Calculated properties

Within rSCAN, a free-standing 2D crystal of GeBi2S2Te2 (remark: doubtful) is found to have an electron affinity of 5.1 eV. A free-standing 2D crystal of GeCl2 was studied in PBE, where its electron affinity equals 4.5 eV. A free-standing 2D crystal of NaBiCl4 (+4% equibiaxial in-plane strain) was studied in LDA, where its electron affinity equals 5.1 eV. Within HSE06, a free-standing 2D crystal of ordered TiS0.5Se1.5 (in the unit cell of Sn2SSe3) is found to have an electron affinity of 5.0 eV. Within RPBE, a free-standing 2D crystal of MnBi2S4 is found to have an electron affinity of 4.7 eV. A free-standing 2D crystal of GeS was studied in HSE06@PBE, where its electron affinity equals 2.9 eV. Within HSE06@PBE, a sheet of CaSn3O4 (remark: doubtful) is found to have an electron affinity of 3.1 eV. Within HSE06@PBE, a free-standing 2D crystal of WSeTe (-1.2% equibiaxial in-plane strain) is found to have an electron affinity of 3.1 eV. Within RPBE, a free-standing 2D crystal of AuCl is found to have an electron affinity of 3.2 eV. Within PBE, a free-standing 2D crystal of InTe is found to have an electron affinity of 4.1 eV. Within PBEsol, a free-standing 2D crystal of HfSSe is found to have an electron affinity of 5.2 eV. A sheet of ZrHf2S6 was studied in HSE06@PBE, where its electron affinity equals 4.8 eV.